DFT results

PtSeS (P212121)
functional: r²SCAN+rVV10
formation energy: -0.33 eV per atom

HfAuZn (P6₃/mmc)
functional: DFT-r2SCAN
formation energy: -0.41 eV per atom

Ca2Pd2Zn (Immm)
functional: DFT-r2SCAN
formation energy: -0.70 eV per atom

ordered Mg₀.₅Hg₀.₅PS₃ (R3)
functional: r²SCAN+rVV10
formation energy: -0.59 eV per atom

La₃Sn (Pm-3n)
functional: r²SCAN+rVV10
formation energy: -0.48 eV per atom

Li₅La₃ (P4/mmm)
functional: DFT-r2SCAN
formation energy: 0.02 eV per atom

Rb₂Ge₂Si₂O₇ (P-31m)
functional: r²SCAN+rVV10
formation energy: -2.37 eV per atom

SrAlSiH (P-3m1)
functional: HSE06+D3
formation energy: -0.52 eV per atom